Computed values

CuCo2Ti [#123]
functional: DFT (PBEsol)
density of states within about 0.4 eV of the Fermi energy: 0.777 states/eV per atom
spin polarization around the Fermi energy: -51.73 %
maximum spin magnetic moment on a single atom: 0.477 μ_B

barium copper sulfur fluoride(1 0 0) slab [#129], 12.1 Å thick layer
functional: hybrid DFT (HSE06)
computed band gap: 2.81 eV
expt.: BaCuSF (P4/nmm): band gap = 3.2 eV (298 K, bulk sample, undoped)

NbSi15N16O8 [#1]
functional: DFT (PBEsol)
maximum spin magnetic moment on a single atom: 0.446 μ_B

GdFe5 [P6/mmm]
functional: DFT (PBEsol)
density of states within about 0.4 eV of the Fermi energy: 0.999 states/eV per atom
spin polarization around the Fermi energy: -1.25 %
maximum spin magnetic moment on a single atom: 7.138 μ_B

cesium bromodiiodide [#62], neutral bromine self-interstitial, relative to the pure elements, supercell of 32 atoms
functional: r2SCAN+D3(BJ)
remark: doubtful: the cell, or its vacuum, may be too small for this result
formation energy: 0.21 eV

CrKCs2Br6 [#225], neutral fluorine interstitial, cell size N_atoms = 30
functional: hybrid DFT (HSE06)
computed HOMO-LUMO energy gap ΔE_HL: 1.599 eV
net spin magnetic moment per cell: 8 μ_B
maximum spin magnetic moment on a single atom: 2.985 μ_B

Al2GaInP4 [#82], germanium substitutional on aluminum (site 2 of 2), substituted fraction x = 1/10
functional: DFT (PBEsol)
substitutional energy: 1.96 eV

V2In2O7(1 1 0) slab [#12], 15.4 Å thick layer
functional: DFT (PBEsol)
maximum spin magnetic moment on a single atom: 0.741 μ_B

Ga6S6TeSe2 [C2/m]
functional: rev-vdW-DF2
density of states within about 0.4 eV of the Fermi energy: 0.231 states/eV per atom

ZrHfSbAs(11-20) slab [#164], 5.8 Å thick layer
functional: hybrid DFT (HSE06)
work function: 4.09 eV

Zr2Ti2SeS7 [Cm]
functional: SOGGA11
reciprocal of the direction-averaged inverse hole effective mass: 0.278 m0

RhRu4 [#164], gold substitutional on ruthenium (site 4 of 4), 12.5% Au-doped
functional: TASK
density of states within about 0.4 eV of the Fermi energy: 0.877 states/eV per atom

Al16Pt7Ti6 [#225]
functional: hybrid DFT (HSE06)
heat of formation: -0.94 eV per atom

Pt4Fe(1 1 0) slab [#87], 8.7 Å thick layer
functional: hybrid DFT (HSE06)
remark: doubtful: it includes the strain energy of another functional's geometry
surface energy: 2.14 J m-2

Al6Ag4Ca [#187], cadmium substitutional on silver (9-fold site), substituted fraction x = 1/12
functional: DFT (r2SCAN)
density of states within about 0.4 eV of the Fermi energy: 0.282 states/eV per atom

Al3In2P5 [#8], neutral antisite indium on the phosphorus sublattice (site 5 of 5), relative to the pure elements, supercell of 30 atoms
functional: N12
remark: doubtful: it includes the strain energy of another functional's geometry
formation energy: 4.09 eV

Pb8S5Se3 [#25], neutral vacant lead site (site 2 of 8), cell size N_atoms = 32
functional: DFT (r2SCAN)
mean outward displacement of first-shell atoms from the defect site: 0.088 angstrom
largest host-atom relaxation distance: 0.153 angstrom

Pd2GdSi [#62]
functional: DFT (r2SCAN)
heat of formation: -0.96 eV per atom

PdCoTiZr(1 1 0) slab [#99], 6.3 Å thick layer
functional: hybrid DFT (HSE06)
remark: doubtful: it includes the strain energy of another functional's geometry
surface energy: 1.69 J m-2

Pt2Rh4Sc2B(1 0 1) slab [#139], 9.2 Å thick layer
functional: hybrid DFT (HSE06)
work function: 4.66 eV

In4PtSr(1 1 0) slab [#63], 4.4 Å thick layer
functional: PET-OMat-S (machine-learned potential)
surface energy: 0.63 J m-2

YAlSi2 [P-3m1], (10-11) surface, 13.5 Å film
functional: vdW-DF2
remark: doubtful: it includes the strain energy of another functional's geometry
surface energy: 1.03 J m-2

ReLiO3(11-20) slab [#161], 7.6 Å thick layer
functional: DFT (r2SCAN)
surface energy: 1.28 J m-2

ZnGa2O4 [Imma], Mg substituting for Zn, 1 in 4
functional: DFT-LDA
computed largest energy gap near the Fermi level: 1.574 eV
computed HOMO-LUMO energy gap ΔE_HL: 1.574 eV

Rh2AgZn3 [P4/mmm], (101) surface, 11.5 Å film
functional: HISS
work function: 3.91 eV

PdRh4Ti5(1 1 0) slab [#123], 8.2 Å thick layer
functional: DFT-LDA
work function: 4.04 eV

MgPd2Cu [P4/mmm], neutral Pd-on-Mg antisite, 32-atom cell
functional: r2SCAN+SOC
density of states within about 0.4 eV of the Fermi energy: 0.273 states/eV per atom

Re6V2Ta3Si [#65]
functional: DFT (PBEsol)
density of states within about 0.4 eV of the Fermi energy: 0.441 states/eV per atom
ΔE_mix vs. Cmmm V5Re6Si and Cmmm Ta5Re6Si: 35.34 meV atom⁻¹

AlPtFeHf [#216]
functional: DFT (PBEsol)
Debye temperature Θ_D from the average sound velocity: 304.1 K

Y4CS3 [#139], chlorine substitutional on sulfur (site 1 of 2), substituted fraction x = 1/12
functional: DFT (r2SCAN)
a-axis lattice constant: 5.442 angstrom
unit-cell edge length c: 10.93 angstrom
average bond length at the dopant site (6 nearest neighbors): 2.908 angstrom
change in average atomic volume: 0.200 %

Y2Rh3PdIn2 [P3m1], neutral Pd-on-Y antisite (next to 6 In, 1 Pd and 7 Rh), 32-atom cell, from the pure elements
functional: r2SCAN+SOC
formation energy: 2.60 eV

InZn3AgS5 [#1], bismuth substitutional on sulfur (site 2 of 10), substituted fraction x = 1/20
functional: DFT-LDA
remark: doubtful: it includes the strain energy of another functional's geometry
substitutional energy: 3.78 eV